crystal, space group, case, experimental value, functional, remark, result
WS3, "P4/ncc, no. 130", -, -, DFT-PBEsol, -, density ρ 4.822 g/cm³; ⟨d_NN⟩ 2.195 angstrom; unit-cell edge length a 5.790 angstrom; unit-cell edge length c 11.51 angstrom; shortest W–X distance (X any atom) 2.113 angstrom
TiSiO4, "I-4, no. 82", -, -, DFT-PBE, -, density ρ 1.850 g/cm³; ⟨d_NN⟩ 1.662 angstrom; unit-cell edge length a 5.621 angstrom; unit-cell edge length c 7.951 angstrom; mean bond length between the Ti site and its 4 nearest neighbours 1.810 angstrom
Ba2ZnWO6, "Fm-3m, no. 225", "ε_[110] = +2.4%, uniaxial", -, DFT-PBEsol, -, density ρ 7.699 g/cm³; ⟨d_NN⟩ 2.130 angstrom; shortest center-to-vertex distance in the O coordination polyhedron 1.928 angstrom; longest O–X distance (X = first-shell neighbor) 2.158 angstrom; avg. transverse strain ε_T -0.669 %
vuorelainenite (MnV2O4), -, -, "density = 4.76 g/cm³ (cubic spinel, pycnometry), a = 8.522 Å (cubic spinel, 298 K)", DFT-PBEsol, not the ground state, density ρ 4.933 g/cm³; ⟨d_NN⟩ 1.991 angstrom; unit-cell edge length a 8.409 angstrom; mean bond length between the V site and its 6 nearest neighbours 2.014 angstrom